Computed values

At the r²SCAN+rVV10 level, the reaction N2H4 → NHNH2* + H* (dissociative adsorption) on bare monoclinic ZrO2(-111) (1.33 nm² cell) shows a H-O distance at the transition state (a bond that the reaction forms) of 1.23 Å, a N-Zr distance at the transition state (a bond that the reaction forms) of 2.21 Å, a H-N distance at the transition state (a bond that the reaction breaks) of 1.31 Å and a lower bound on the transition state's imaginary frequency of 932 cm-1.
At the r²SCAN+rVV10 level, the reaction O-Sn(OMe)3* + H2O → O-Sn(OH)(OMe)2* + MeOH (co-reactant's ligand exchange; following O-H* + Sn(OMe)4 → O-Sn(OMe)3* + MeOH; the grafted Sn is bonded to two O and one OH of the surface) on hydroxyl-terminated β-Ga2O3(010), 5.8 terminal OH and 5.8 bridging OH per nm² (1.37 nm² cell) shows a H-O distance at the transition state (a bond that the reaction forms) of 1.21 Å, a Sn-O distance at the transition state (a bond that the reaction forms) of 2.25 Å, a O-H distance at the transition state (a bond that the reaction breaks) of 1.18 Å, a Sn-O distance at the transition state (a bond that the reaction breaks) of 2.23 Å and a lower bound on the transition state's imaginary frequency of 584 cm-1.
At the r²SCAN+rVV10 level, the reaction Zr-O-H* + Ti(OMe)4 → Zr-O-Ti(OMe)3* + MeOH (next cycle's ligand exchange; following O-H* + ZrCl4 → O-ZrCl3* + HCl and then O-ZrCl3* + H2O → O-ZrCl2(OH)* + HCl and then O-ZrCl2(OH)* + H2O → O-ZrCl(OH)2* + HCl and then O-ZrCl(OH)2* + H2O → O-Zr(OH)3* + HCl; the grafted Zr is bonded to one O and one OH of the surface) on (101) face of α-cristobalite (SiO2) bearing 4.9 single silanols (≡Si–OH) per square nanometre (1.63 nm² cell) shows a H-O distance at the transition state (a bond that the reaction forms) of 1.20 Å, a Ti-O distance at the transition state (a bond that the reaction forms) of 1.99 Å, a O-H distance at the transition state (a bond that the reaction breaks) of 1.22 Å, a Ti-O distance at the transition state (a bond that the reaction breaks) of 2.02 Å and a lower bound on the transition state's imaginary frequency of 1047 cm-1.